c-In2O3, O interstitial (O_{i}), charge -1, spin 1/2, about C1 symmetry, nucleus: In with 7 O at 2.14 to 2.38 Å, 2.38 Å from the atom with the most spin by r2SCAN on HSE06 geometries (remark: this charge is never the stable one) → e²Qq/h of ¹¹⁵In 156 MHz, Voronoi atomic spin population ρ 0.001 electrons
monoclinic InGaZnO4 (space group P2/m), Cr substituting for Ga (CrGa), Ga and Zn ordered in rows, charge 0, spin 3/2, about Cs symmetry, nucleus: In with 6 O at 2.16 to 2.25 Å, 3.67 Å from the atom with the most spin by DFT-HSE06 → e²Qq/h of ¹¹⁵In 208 MHz, EFG asymmetry parameter η 0.52, Voronoi atomic spin population ρ 0.002 electrons, s-orbital spin population in the atom's PAW sphere 0.001 electrons, p-orbital spin population in the atom's PAW sphere 0.001 electrons